{"formula": "tetragonal Sc₅Ag₃", "sg": "P4/mmm", "xc": "r²SCAN", "density of states at the Fermi level [per eV per atom]": 0.68}
{"formula": "TaPt2Se3", "sg": "P21/m", "xc": "r²SCAN+rVV10", "density of states at the Fermi level [per eV per atom]": 0.35}
{"formula": "orthorhombic Y₃GeO₂", "sg": "Immm", "xc": "r²SCAN", "density of states at the Fermi level [per eV per atom]": 0.37}
{"formula": "trigonal Sc₉In₃O₂", "sg": "P3̄m1", "xc": "r²SCAN", "density of states at the Fermi level [per eV per atom]": 0.57}
{"formula": "orthorhombic Hf₃Co₂Ni", "sg": "Cmmm", "xc": "r²SCAN", "density of states at the Fermi level [per eV per atom]": 0.61}
{"formula": "tetragonal Hf₂NbMn", "sg": "P4/mmm", "xc": "r²SCAN", "density of states at the Fermi level [per eV per atom]": 1.12}
{"formula": "hexagonal Rh₆ZnP₄", "sg": "P6̄m2", "xc": "r²SCAN", "density of states at the Fermi level [per eV per atom]": 0.39}
{"formula": "hexagonal SmMg₂Cu₉", "sg": "P6₃/mmc", "xc": "r²SCAN", "density of states at the Fermi level [per eV per atom]": 0.37}
{"formula": "tetragonal CaFe₂Ga₂C", "sg": "P4/mmm", "xc": "r²SCAN", "density of states at the Fermi level [per eV per atom]": 0.28}
{"formula": "tetragonal Sc₂RhAl", "sg": "P4/mmm", "xc": "r²SCAN", "density of states at the Fermi level [per eV per atom]": 0.55}
{"formula": "hexagonal Co₃InSn₂", "sg": "P6/mmm", "xc": "r²SCAN", "density of states at the Fermi level [per eV per atom]": 0.31}
{"formula": "rhombohedral TiZn₇", "sg": "R3̄m", "xc": "r²SCAN", "density of states at the Fermi level [per eV per atom]": 0.39}